1. trigonal NbW3S7Se [P3m1], -0.8% uniaxial strain along [11-20]: rev-vdW-DF2 density of electronic states g(E) within roughly 0.4 eV on either side of the Fermi level 0.211 states/eV per atom, ΔE vs. the undeformed cell 0.790 meV per atom, axial stress under uniaxial loading (tensile positive) -1.585 GPa
2. Nb4AsP3 [C2]: DFT (PBE) density of electronic states g(E) within roughly 0.4 eV on either side of the Fermi level 0.282 states/eV per atom
3. monoclinic CoNiSi4 [C2/m]: DFT (LDA) density of electronic states g(E) within roughly 0.4 eV on either side of the Fermi level 0.189 states/eV per atom
4. hexagonal CrAl5 [P6322]: DFT (PBE) density of electronic states g(E) within roughly 0.4 eV on either side of the Fermi level 0.316 states/eV per atom
5. monoclinic CrPd3Co2O6 [C2/m], +1.5% biaxial strain in the (001) plane: DFT (PBEsol) density of electronic states g(E) within roughly 0.4 eV on either side of the Fermi level 0.360 states/eV per atom, spin polarization ratio near the Fermi energy 15.37 %, largest local magnetic moment (spin contribution) 2.190 Bohr magnetons, ΔE vs. the undeformed cell 4.749 meV per atom, average in-plane stress (σ_xx + σ_yy)/2 (tensile > 0) 4.778 GPa
6. Ni9Pt2Mn [P4/mmm]: DFT (PBE) density of electronic states g(E) within roughly 0.4 eV on either side of the Fermi level 1.330 states/eV per atom, spin polarization ratio near the Fermi energy -42.21 %, largest local magnetic moment (spin contribution) 3.376 Bohr magnetons
7. TiHf2NbO8 [P2]: RPBE (remark: doubtful: the average over energy may be far from the value at the Fermi level itself, and can even change the other way) density of electronic states g(E) within roughly 0.4 eV on either side of the Fermi level 0.308 states/eV per atom, spin polarization ratio near the Fermi energy 67.39 %
8. InB3N4 [C2/m]: rev-vdW-DF2 density of electronic states g(E) within roughly 0.4 eV on either side of the Fermi level 0.144 states/eV per atom
9. cubic SnOSe [P213]: DFT (PBEsol) (remark: doubtful) density of electronic states g(E) within roughly 0.4 eV on either side of the Fermi level 0.043 states/eV per atom
10. orthorhombic NbW3Se8 [Pmm2], -3% uniaxial strain along [100]: GFN1-xTB (tight binding) density of electronic states g(E) within roughly 0.4 eV on either side of the Fermi level 0.306 states/eV per atom, ΔE vs. the undeformed cell 8.127 meV per atom, axial stress under uniaxial loading (tensile positive) -4.716 GPa
11. rhombohedral RuCo2Ni2Si10 [R3m], at 4.5 GPa: DFT (LDA) density of electronic states g(E) within roughly 0.4 eV on either side of the Fermi level 0.276 states/eV per atom
12. orthorhombic W2MoVS8 [Pmm2]: DFT (PBE) density of electronic states g(E) within roughly 0.4 eV on either side of the Fermi level 0.234 states/eV per atom
13. orthorhombic Hf2ZrTaO8 [Pmm2]: DFT (r2SCAN) (remark: doubtful) density of electronic states g(E) within roughly 0.4 eV on either side of the Fermi level 0.279 states/eV per atom
14. orthorhombic Hf2VN3 [Immm], no spin: DFT (r2SCAN) density of electronic states g(E) within roughly 0.4 eV on either side of the Fermi level 0.504 states/eV per atom
15. rhombohedral Ta2SSe3 [R3m], -3% biaxial strain in the (0001) plane: DFT (LDA) density of electronic states g(E) within roughly 0.4 eV on either side of the Fermi level 0.643 states/eV per atom
16. LiMnSeTe [Cm]: DFT (LDA) density of electronic states g(E) within roughly 0.4 eV on either side of the Fermi level 0.321 states/eV per atom, largest local magnetic moment (spin contribution) 3.686 Bohr magnetons
17. δ-molybdenum mononitride [P63mc], -1.5% biaxial strain in the (0001) plane: revPBE density of electronic states g(E) within roughly 0.4 eV on either side of the Fermi level 0.422 states/eV per atom
18. monoclinic Pd2TeSe3 [P21], +2.4% biaxial strain in the (010) plane: DFT (r2SCAN) density of electronic states g(E) within roughly 0.4 eV on either side of the Fermi level 0.532 states/eV per atom
19. hexagonal CaHfFe4 [P-6m2], no spin: DFT (PBE) density of electronic states g(E) within roughly 0.4 eV on either side of the Fermi level 1.710 states/eV per atom
20. monoclinic Si3Ge3P8 [Pm]: PW91 density of electronic states g(E) within roughly 0.4 eV on either side of the Fermi level 0.206 states/eV per atom
21. trigonal Nb4Pb4C5Ge3 [P3m1]: rev-vdW-DF2 density of electronic states g(E) within roughly 0.4 eV on either side of the Fermi level 0.570 states/eV per atom
22. Sn7Ge3Si6 [Pm], +3% biaxial strain in the (010) plane, other dimensions held: DFT (LDA) density of electronic states g(E) within roughly 0.4 eV on either side of the Fermi level 0.176 states/eV per atom
23. Nb4SSe7 [P3m1], -3% biaxial strain in the (0001) plane, other dimensions held: GFN1-xTB (tight binding) density of electronic states g(E) within roughly 0.4 eV on either side of the Fermi level 1.035 states/eV per atom, ΔE vs. the undeformed cell 12.39 meV per atom, average in-plane stress (σ_xx + σ_yy)/2 (tensile > 0) -4.489 GPa
24. monoclinic Nb3WO8 [C2/m], -0.75% biaxial strain in the (001) plane: DFT (r2SCAN) density of electronic states g(E) within roughly 0.4 eV on either side of the Fermi level 0.416 states/eV per atom, ΔE vs. the undeformed cell 1.206 meV per atom, average in-plane stress (σ_xx + σ_yy)/2 (tensile > 0) -2.253 GPa